ordered MoS0.25Se1.75 (space group No. 8)
functional: PBE+D3(BJ)
shortest bond length from Mo to its first coordination sphere: 2.402 Å
longest Mo–X distance (X = first-shell neighbor): 2.535 Å

Mo2S4Se2W (space group No. 8)
functional: PBE+D3(BJ)
shortest bond length from Mo to its first coordination sphere: 2.393 Å
longest Mo–X distance (X = first-shell neighbor): 2.538 Å

HfMoO5 (space group No. 6)
functional: DFT-PBE
shortest bond length from Mo to its first coordination sphere: 1.775 Å
longest Mo–X distance (X = first-shell neighbor): 2.215 Å

MoO5Zr (space group No. 6)
functional: DFT-PBE
shortest bond length from Mo to its first coordination sphere: 1.773 Å
longest Mo–X distance (X = first-shell neighbor): 2.226 Å

ordered W0.25Mo0.75S0.75Te1.25 (space group No. 6)
functional: rev-vdW-DF2
shortest bond length from Mo to its first coordination sphere: 2.417 Å
longest Mo–X distance (X = first-shell neighbor): 2.747 Å

MoSe4SnTe4W2 (space group No. 8)
functional: rev-vdW-DF2
shortest bond length from Mo to its first coordination sphere: 2.579 Å
longest Mo–X distance (X = first-shell neighbor): 2.975 Å

epsilon-molybdic anhydride
functional: rev-vdW-DF2
shortest bond length from Mo to its first coordination sphere: 1.684 Å
longest Mo–X distance (X = first-shell neighbor): 1.947 Å

IrMoSi4Ti2 (space group No. 6)
functional: DFT-PBE
shortest bond length from Mo to its first coordination sphere: 2.498 Å
longest Mo–X distance (X = first-shell neighbor): 2.616 Å

ordered W0.125Mo0.875N (space group No. 8)
functional: DFT-r2SCAN
shortest bond length from Mo to its first coordination sphere: 2.114 Å
longest Mo–X distance (X = first-shell neighbor): 2.264 Å

Mo3ReS5Se3 (space group No. 8)
functional: PBE+D3(BJ)
shortest bond length from Mo to its first coordination sphere: 2.396 Å
longest Mo–X distance (X = first-shell neighbor): 2.569 Å

ordered W0.6Mo0.4C (space group No. 8)
functional: DFT-PBEsol
shortest bond length from Mo to its first coordination sphere: 2.188 Å
longest Mo–X distance (X = first-shell neighbor): 2.194 Å

Mo2S2Sb (space group No. 11)
functional: DFT-PBE
shortest bond length from Mo to its first coordination sphere: 2.359 Å
longest Mo–X distance (X = first-shell neighbor): 2.907 Å

ordered W0.5Mo0.5O3 (space group No. 99)
functional: DFT-PBEsol
remark: doubtful
shortest bond length from Mo to its first coordination sphere: 1.717 Å

Mo7Ti (space group No. 12)
functional: DFT-r2SCAN
shortest bond length from Mo to its first coordination sphere: 2.706 Å
longest Mo–X distance (X = first-shell neighbor): 2.753 Å

ordered MoS1.25Se0.25Te0.5 (space group No. 8)
functional: rev-vdW-DF2
shortest bond length from Mo to its first coordination sphere: 2.391 Å
longest Mo–X distance (X = first-shell neighbor): 2.721 Å

Cr3Mo2N6W (space group No. 8)
functional: DFT-PBEsol
shortest bond length from Mo to its first coordination sphere: 2.043 Å
longest Mo–X distance (X = first-shell neighbor): 2.177 Å

HfMo2N3 (space group No. 12)
functional: DFT-PBEsol
shortest bond length from Mo to its first coordination sphere: 2.155 Å
longest Mo–X distance (X = first-shell neighbor): 2.229 Å

Mo2ReS6 (space group Cm)
functional: PBE+D3(BJ)
shortest bond length from Mo to its first coordination sphere: 2.393 Å
longest Mo–X distance (X = first-shell neighbor): 2.428 Å

Mo2N5Ti2Zr (space group No. 12)
functional: DFT-PBE
shortest bond length from Mo to its first coordination sphere: 2.086 Å
longest Mo–X distance (X = first-shell neighbor): 2.306 Å

Cr3MoO8 (space group No. 10)
functional: DFT-PBEsol
shortest bond length from Mo to its first coordination sphere: 1.899 Å
longest Mo–X distance (X = first-shell neighbor): 1.998 Å

Al6Cu2Mo2Ta (space group No. 8)
functional: DFT-PBE
shortest bond length from Mo to its first coordination sphere: 2.624 Å
longest Mo–X distance (X = first-shell neighbor): 2.947 Å

W2MoGeSi5 (space group Cm)
functional: DFT-r2SCAN
shortest bond length from Mo to its first coordination sphere: 2.590 Å
longest Mo–X distance (X = first-shell neighbor): 2.651 Å

WMoTe4 (space group Pm)
functional: rVV10
shortest bond length from Mo to its first coordination sphere: 2.740 Å
longest Mo–X distance (X = first-shell neighbor): 2.907 Å

CrHfMo2 (space group No. 10)
functional: DFT-PBEsol
shortest bond length from Mo to its first coordination sphere: 2.632 Å
longest Mo–X distance (X = first-shell neighbor): 3.289 Å